transition-state theory on optB88-vdW//r2SCAN+rVV10 predicts that dicarbonyl(cyclopentadienyl)cobalt adsorbed on a full inhibitor layer of bis(dimethylamino)dimethylsilane (bound by SiMe2(NMe2)2 + H* → SiC4H12N* + C2H7N; 0.7 per nm²) on amorphous SiO2 with a methylated surface, used as a model of SiOCH, having 2.8 Si-CH3 and 1.4 OH per square nanometer (surface cell area 1.45 nm²) (remark: not checked against measurements; one patch of a glass that a learned potential made; the slab may have a lower form; with estimated vibrations) has a Arrhenius activation energy of molecular desorption (250 °C) of 0.63 eV, a log10 of the rate constant of molecular desorption in s⁻¹ (150 °C) of 9.7, a log10 of the rate constant of molecular desorption in s⁻¹ (250 °C) of 11.1 and a log10 of the rate constant of molecular desorption in s⁻¹ (350 °C) of 12.1.

rev-vdW-DF2//r2SCAN+rVV10 predicts that the etch step *AlCl + *Cl → AlCl2(g) (the Al is an adatom, and takes Cl from the terrace) on Al(111) with 5.4 Cl per nm² on its terrace (1.10 nm² cell) (remark: not checked against measurements; another form of the site takes a further ligand with no barrier; the open-shell product is less sure; the saddle may be that of another motion) has an overall barrier (largest rise from any state to a later one, desorption included) of 2.16 eV.

r²SCAN gives amorphous indium gallium oxide (In:Ga = 1:5 in atomic ratio) with interstitial oxygen (at a site where it rests at charge 0 as a peroxide ion, with O bonded to Ga at 1.85 Å, Ga at 2.34 Å, and O bonded to Ga at 1.96 Å, In at 2.18 Å, Fermi level at the conduction band minimum, against ½O2) (remark: a learned potential made the glass; not checked against measurements, and a related check on crystals missed; one site in one model; includes a lasting rearrangement of the glass) a formation energy (charge -2) of -1.71 eV.

one-shot HSE06 on r2SCAN+rVV10 orbitals and geometries predicts that an unsupported 8-cation-layer HfO2 (112) slab cleaved from the tetragonal P42/nmc phase (indices for (a, b, c) = (3.6, 3.6, 5.2) Å, 1 HF(ads) per 36 Å² on each side) (remark: not checked against measurements; it may have no barrier to the lower form; sensitive to the arrangement of H; only metastable) has a change in ionisation energy from the bare film (from the bulk band edge, mean of both faces) of 2.48 eV.